Formula & System & Theory & Remark & Result \\
\hline
rutile TiO2 with 2 Zn for Ti and 4 Ta for Ti in 12 formula units & lowest arrangement found, stress-free, space group Cmmm & r2SCAN+rVV10 & not checked against measurements & effective coordination number of Ta 5.8; largest displacement of Ta from its ideal site 0.07 Å; mean bond length of Zn 2.085 Å; shortest bond of Zn 2.042 Å; effective coordination number of Zn 6; largest displacement of Zn from its ideal site 0.00 Å \\
ZrO2:Ba,Ta (6.25 and 12.5 cat%, respectively) in the monoclinic P21/c phase & cell and ions relaxed to zero stress, single Zr26Ta4Ba2O64 SQS cell & r2SCAN+rVV10 & - & effective coordination number of Ta 6.3; mean bond length of Ta 2.034 Å; effective coordination number of Zr 6.6; mean bond length of Zr 2.141 Å; effective coordination number of Ba 6.8; mean bond length of Ba 2.501 Å \\